Calculated properties

otherwise clean Ge(001)-2×1, reaction F* + H* → HF(g) (recombinative desorption) at neighbouring atoms of two dimers in one row (Ge-F and Ge-H), 2.56 nm² cell by r2SCAN+rVV10 => d(F–H) at the TS (bond formed) 1.25 Å, d(Ge–H) at the TS (bond cleaved) 1.82 Å, d(Ge–F) at the TS (bond cleaved) 2.02 Å, minimum possible magnitude of the imaginary frequency at the saddle point 1103 cm-1